Calculated properties

formula	space group	system	method	result
Mo5O12	No. 198	-	a learned potential, on slabs that it relaxed and DFT didn't	mean surface energy of the equilibrium shape, from slabs that a learned potential relaxed and DFT didn't 0.79 J/m²; share of the equilibrium shape on its main form of face, from slabs that a learned potential relaxed and DFT didn't 40 %; flatness of the equilibrium shape, from slabs that a learned potential relaxed and DFT didn't 1; elongation of the equilibrium shape, from slabs that a learned potential relaxed and DFT didn't 1; sphericity of the equilibrium shape, from slabs that a learned potential relaxed and DFT didn't 0.96
Sc2FeRu2Al	Cmcm	(113) surface	r2SCAN	surface energy 2.0 J/m2
CsAsSe2	No. 14	-	HSE06	theoretical least direct gap 1.72 eV; theoretical band gap with spin-orbit coupling 1.54 eV
Co8(IO3)(SO4)7F	No. 8	-	r2SCAN+U	density 3.96 g/cm³
CaYGa4	No. 191	(0001)-oriented surface	r2SCAN	work function 1.9 eV
Sr4HfTi2O10	P21	-	HSE06	magnetic moment 0.0 μB/atom
KSr2La2BiCu3O10	P-1	-	r2SCAN	volume 15 Å³/atom
TaIr7	No. 123	spin-unpolarized	r2SCAN	density 21.79 g/cm³; cohesive energy 7.54 eV/atom; states at Fermi level 0.797 per eV per atom
ZnAlCrS4	P4122	-	r2SCAN	density 3.62 g/cm³; energy above competing phases -4 meV/atom; cohesive energy 4.05 eV/atom
Ti7Cl16	P21/c	-	r2SCAN+U	magnetic moment 0.0 μB/atom
MgTi7Al8	I4/mmm	-	r2SCAN	formation energy -0.4 eV/atom
double perovskite Sr2YBiO6	-	-	r2SCAN+rVV10	bulk modulus 134 GPa